Crystal	Space group	System	Theory	Result
MnFeNi2	Pmmm, No. 47	-2.4% [001] uniaxial strain	PBE	mean atomic volume 11.7 Å³ per atom
ordered Ge0.3Si0.7	Cm, No. 8	+1.2% [100] uniaxial strain	Tersoff (force field)	ΔE vs. the undeformed cell 1.435 meV atom⁻¹; uniaxial stress (tension positive) 1.829 GPa
K2Se3 (potassium triselenide)	Cmc2_1, No. 36	-	PBE	harmonic average of the effective mass of holes over crystal directions 1.417 m₀
chalcopyrite MgSiN2	I-42d	-	SevenNet-l3i5 (machine-learned potential)	mean atomic volume 10.8 Å³ per atom